tetragonal HfZrGeSnO8 (space group No. 82) / DFT (PBE) / formation energy: -2.47 eV per atom
tetragonal Ta2CaSrO6 (space group No. 121) / DFT (PBEsol) (remark: doubtful: it includes the strain energy of another functional's geometry) / formation energy: -3.05 eV per atom
GeSn5N8 (space group Pm) / PET-OMat-S+D3(BJ) (machine-learned potential) / formation energy: 0.12 eV per atom
tetragonal Ti2MgSrO6 (space group No. 107) / DFT (PBEsol) / formation energy: -3.04 eV per atom
monoclinic SnGe6SeTe6 (space group No. 8) / DFT (PBE) / formation energy: -0.13 eV per atom
monoclinic Al3InO6 (space group No. 8) / DFT (PBEsol) (remark: doubtful: it includes the strain energy of another functional's geometry) / formation energy: -2.66 eV per atom
SrMg4Si3 (space group P4/mmm) / DFT (PBEsol) / formation energy: -0.29 eV per atom
hexagonal CdAs (space group No. 194) / LAK (remark: doubtful: it includes the strain energy of another functional's geometry) / formation energy: 0.19 eV per atom
CaPd2Ge2 (space group I4/mmm) / DFT (LDA) (remark: doubtful: it includes the strain energy of another functional's geometry) / formation energy: -0.73 eV per atom
hexagonal Pd3Ti3GeSi2 (space group No. 189) / AM05 / formation energy: -0.84 eV per atom
Sn4GePb7 (space group Cm) / DFT (r2SCAN) / formation energy: 0.15 eV per atom
hexagonal SnZnSeTe (space group No. 187) / rev-vdW-DF2 / formation energy: -0.20 eV per atom